Simulation summary

- LiCuHfBr6 (space group R3): rVV10 lowest optical phonon at the zone centre (negative if imaginary) 48.10 cm⁻¹
- Ti4MoWC4 (space group Pm), biaxial ε∥ = -0.75%, (001) plane: r2SCAN lattice constant a 5.221 Å, lattice constant b 3.015 Å, lattice constant c 7.503 Å, density 7.506 g/cm³, mean distance to the nearest neighbour 2.105 Å, shortest distance from Ti to its first shell of neighbours 2.084 Å